Calculated properties

According to r2SCAN, NdZn2Si2 (I4/mmm) has a formation energy of -0.42 eV/atom.

At the r2SCAN level, Pb2LuTaO6 (Fm-3m) shows a net magnetic moment of 0.00 μB/atom.

According to r²SCAN+U, MnGaO2(OH)2 (No. 43) has an energy above competing phases of 32 meV/atom.

According to DD-r²SCANH, B3O4F (No. 29) has a calculated band gap of 13.26 eV.